Computed values

Crystal, Space group, System, Theory, Remark, Result
GaIn3P3As, "Cm, No. 8", (001) plane strained biaxially by -2.4%, r2SCAN meta-GGA, -, lowest zone-centre optic mode frequency (negative when imaginary) 46.21 1/cm
MgIrCu2, "P4/mmm, No. 123", -, r²SCAN+SOC, -, V/N 13 A^3/atom
In5PSb4, "R3m, No. 160", (0001) plane strained biaxially by -1.5%, r2SCAN meta-GGA, -, a 4.479 Å; c 56.22 Å; mass per unit volume 5.570 g/cc; nearest-neighbor distance averaged over all atoms 2.731 Å; shortest In nearest-neighbour distance 2.562 Å; largest In–ligand distance in the first coordination shell 2.843 Å
half-Heusler PtTiGe, "F-43m, No. 216", at 3 GPa, ωB97X, -, calculated minimum vertical band gap 6.862 eV
α-Sn, Fd-3m, -, PBEsol+D3(BJ), -, DOS near E_F (about ±0.4 eV) 0.093 states/eV per atom
Pd5In, P4/mmm, -, DFT (PBEsol), without LO-TO splitting, ω_max(Γ) 198 1/cm
Zr2PtAl3, P3m1, on the lattice of Ti2PtAl3, vdW-DF-cx, -, DOS near E_F (about ±0.2 eV) 0.763 states/eV per atom
LiInSb, P-3m1, -, DFT (PBEsol), -, ΔH_f -0.3 eV atom⁻¹